| Formula | Space group | System | Method | Frequency below which heat is carried (50%) [cm-1] | Frequency below which heat is carried (90%) [cm-1] |
|---|---|---|---|---|---|
| defect chalcopyrite ZnGa2Te4 | - | for T = 600 K | r2SCAN+rVV10 | 33 | 67 |
| Cu2GaAlSe4 | I-4 | at 600 K | r2SCAN meta-GGA | 29 | 61 |
| YAgTe2 | P3m1 | at 300 K | r2SCAN+rVV10 | 20 | 79 |
| Ni3Cr2O8 | C222_1, No. 20 | for T = 600 K | r2SCAN+U | 71 | 140 |
| ordered Ba3Sb0.5P1.5 | P2_1/m, No. 11 | for T = 300 K | r2SCAN+rVV10 | 28 | 76 |
| Pr3Au3Bi4 | I-43d | at 300 K | r2SCAN+rVV10 | 22 | 55 |
| Cs2LiRuCl6 | P-3m1, No. 164 | for T = 300 K | r2SCAN+rVV10 | 33 | 144 |
| AuInSe2 | I-42m, No. 121 | for T = 300 K | r2SCAN+rVV10 | 24 | 55 |